{"compound": "H-terminated Ge(111) (one H per top Ge atom) with 7.2 H per nm² replaced by Br", "system": "reaction H(surface) + HBr(g) → Br(surface) + H2(g), surface area of 1.25 nm² per cell", "method": "RPBE//r²SCAN+rVV10", "remark": "r2SCAN+rVV10 missed its lab check on metals", "mean reaction energy (from zero up to this coverage) [eV]": -0.49, "mean reaction energy (from 4.8 per nm² up to this coverage) [eV]": -0.28}
{"compound": "ZrN (100) surface, bare before adsorption, with 7.2 × 10¹⁴ O atoms/cm² adsorbed", "system": "reaction O(g) → O(surface), surface area of 0.84 nm² per cell", "method": "r²SCAN+rVV10", "remark": "not checked against measurements; a rebuilt layer, which a real surface needn't reach; the slab may be too thin", "mean reaction energy (from zero up to this coverage) [eV]": -7.20}
{"compound": "initially bare Si(111), with adatoms and rest atoms (2×2), after adsorbing 3.9 Br per nm²", "system": "reaction 1/2 Br2(g) → Br(surface), 1.53 nm² cell", "method": "r²SCAN+rVV10", "remark": "this method missed its lab check on metals", "mean reaction energy (from zero up to this coverage) [eV]": -2.43, "mean reaction energy (from 2.6 per nm² up to this coverage) [eV]": -2.38}
{"compound": "4H polytype SiC(11-20), adsorbed S coverage 3.7 nm⁻² on the initially clean surface", "system": "reaction H2S(g) → S(surface) + H2(g), surface area of 1.07 nm² per cell", "method": "(RPA+rSE)@PBEsol//r²SCAN+rVV10", "remark": "r2SCAN+rVV10 missed its lab check on metals", "mean reaction energy (from zero up to this coverage) [eV]": -1.58}
{"compound": "bare ZrO2(001) (monoclinic, rearranged, 0.9 O replaced per nm², 2 Br added per O removed)", "system": "reaction O(surface) + Br2(g) → 2 Br(surface) + 1/2 O2(g), surface area of 1.07 nm² per cell", "method": "rev-vdW-DF2//r²SCAN+rVV10", "remark": "not checked against measurements", "mean reaction energy (from zero up to this coverage) [eV]": -1.21}
{"compound": "(1-102)-oriented α-phase Al2O3 (initially adsorbate-free) with 2 Cl substituted per O removed, at 6.6 O removed per nm²", "system": "reaction O(surface) + 2 HCl(g) → 2 Cl(surface) + H2O(g), surface area of 1.22 nm² per cell", "method": "HSE06//r²SCAN+rVV10", "remark": "not checked against measurements; a rebuilt layer, which a real surface needn't reach", "mean reaction energy (from zero up to this coverage) [eV]": -0.44, "mean reaction energy (from 4.1 per nm² up to this coverage) [eV]": 0.44}
{"compound": "initially bare Rh(100), after adsorbing 0.9 I per nm²", "system": "reaction 1/2 I2(g) → I(surface), 1.15 nm² cell", "method": "rev-vdW-DF2//r²SCAN+rVV10", "remark": "r2SCAN+rVV10 missed its lab check", "mean reaction energy (from zero up to this coverage) [eV]": -2.71}
{"compound": "Ag(111) + 6.9 O/nm² (adsorbed on the bare surface)", "system": "reaction O(g) → O(surface), surface area of 0.86 nm² per cell", "method": "rev-vdW-DF2//r²SCAN+rVV10", "remark": "r2SCAN+rVV10 missed its lab check; a rebuilt layer, which a real surface needn't reach", "mean reaction energy (from zero up to this coverage) [eV]": -3.58}
{"compound": "SrO-terminated tetragonal SrTiO3 (001), bare before modification, with 5.0 O/nm² substituted by 2 Cl each", "system": "reaction O(surface) + 2 HCl(g) → 2 Cl(surface) + H2O(g), surface area of 1.21 nm² per cell", "method": "HSE06//r²SCAN+rVV10", "remark": "not checked against measurements; a rebuilt layer, which a real surface needn't reach", "mean reaction energy (from zero up to this coverage) [eV]": -2.43, "mean reaction energy (from 2.5 per nm² up to this coverage) [eV]": -1.78}
{"compound": "Au(100) + 8.9 I/nm² (adsorbed on the bare surface)", "system": "reaction I(g) → I(surface), surface area of 1.34 nm² per cell", "method": "r²SCAN+rVV10", "remark": "this method missed its lab check; a rebuilt layer, which a real surface needn't reach", "mean reaction energy (from zero up to this coverage) [eV]": -2.04}
{"compound": "InP (110) surface, bare before adsorption, with 1.4 × 10¹⁴ N atoms/cm² adsorbed", "system": "reaction 1/2 N2(g) → N(surface), surface area of 1.47 nm² per cell", "method": "RPBE//r²SCAN+rVV10", "remark": "r2SCAN+rVV10 missed its lab check on metals; a rebuilt layer, which a real surface needn't reach; this coverage is unstable against its neighbours, or a lower structure was missed", "mean reaction energy (from zero up to this coverage) [eV]": 0.97}
{"compound": "initially bare GaN(10-10) surface at HBr coverage of 9.1 nm⁻²", "system": "reaction HBr(g) → HBr(surface, split or whole), surface area of 0.99 nm² per cell", "method": "HSE06//r²SCAN+rVV10", "remark": "not checked against measurements; a rebuilt layer, which a real surface needn't reach", "mean reaction energy (from zero up to this coverage) [eV]": -2.03, "mean reaction energy (from 6.1 per nm² up to this coverage) [eV]": -0.64}
{"compound": "initially bare α-quartz SiO2(0001), closed by siloxane bridges, after replacing 7.0 O per nm² by S", "system": "reaction O(surface) + H2S(g) → S(surface) + H2O(g), surface area of 1.44 nm² per cell", "method": "r²SCAN+rVV10", "remark": "not checked against measurements", "mean reaction energy (from zero up to this coverage) [eV]": 1.32, "mean reaction energy (from 4.9 per nm² up to this coverage) [eV]": 1.26}
{"compound": "restructured C54 TiSi2(001) with 23.0 F nm⁻² adsorbed on the initially bare surface", "system": "reaction 1/2 F2(g) → F(surface), surface area of 1.57 nm² per cell", "method": "RPBE//r²SCAN+rVV10", "remark": "not checked against measurements; a rebuilt layer, which a real surface needn't reach; r2SCAN+rVV10's magnetism here may be an artefact", "mean reaction energy (from zero up to this coverage) [eV]": -3.72, "mean reaction energy (from 15.3 per nm² up to this coverage) [eV]": -3.58}